First-principles data

## O vacancy with 2 neighboring O replaced by 2 N, near the a-HfO₂/a-InGaZn₄O₇ interface, 0.6 Å into the amorphous InGaZn4O7 from interface 1
DFT-HSE06 results
remark: one site in one model; the glass itself may hold the carrier; the defect moves or rebonds away from this site; includes a wider rearrangement of the stack; this method missed its lab check
+4/+2 CTL referenced to the VBM of amorphous InGaZn₄O₇: 0.97 eV
+2/0 CTL referenced to the VBM of amorphous InGaZn₄O₇: 2.32 eV

## O-deficient site (V_O) with added N close to the a-Al₂O₃/a-InGaZn₄O₇ interface, 1.9 Å into the amorphous Al2O3 from interface 1
DFT-r2SCAN results
remark: one site in one model; includes a wider rearrangement of the stack; the same calculation in HSE06 missed its lab check
+4/0 CTL referenced to the VBM of amorphous InGaZn₄O₇: 0.89 eV